At the PET-MAD-S 1.6 (machine-learned potential) level, TaB2 (space group I41/amd) shows an elastic stiffness constant C44 of 189.7 GPa, a Voigt-Reuss-Hill Poisson ratio ν_VRH of 0.186, a polycrystalline P-wave velocity of 6.442 km/s, a transverse sound velocity v_t of the polycrystalline aggregate of 4.003 km/s and a θ_D^el of 629.4 K. In experiments on TaB2 (P6/mmm), the Debye temperature is 452 K (calorimetric, low-temperature heat capacity).
At the HSE06 level, the SSc6Se5(010) surface (space group C2/m) (11.4 Å film) shows a calculated energy band gap of 0.0 eV.